With PBEsol, we obtain for CoTi2P2Cl2 [Cm] a formation energy of -0.9 eV/atom.
Calculations on CaSrTi2O6 [Pmm2] (ε = +2.25% along [100], all other strain components zero) with r2SCANh yield a calculated smallest direct gap of 3.541 eV.
With PBE, we obtain for TaCo3 [R-3m] (ε = +4.5% along [0001], all other strain components zero) (remark: doubtful) an energy relative to the unstrained cell of 31.16 meV/atom.
Calculations on InGaBi2 [R3m] (under biaxial strain of +1.6% in the (0001) plane, other dimensions fixed) with LDA (remark: doubtful) yield an energy relative to the unstrained cell of 4.882 meV/atom.
With HSE06, we obtain for spinel Cd2SnO4 a calculated band gap of 1.6 eV.
Calculations on Sn3Ge4Si3 [Cm] with PBEsol (remark: doubtful: the gap is so narrow that the bands may be crossed or inverted) yield a calculated smallest direct gap of 0.066 eV.
Calculations on Sc2InN3 [I4/mmm] (-0.75% uniaxial strain parallel to [001]) with GW (G₀W₀@PBE) yield a calculated band gap of 1.5 eV.
With PBEsol, we obtain for MgCoTe2 [P-4m2] (remark: not the ground state) a volume of 27 Å³/atom.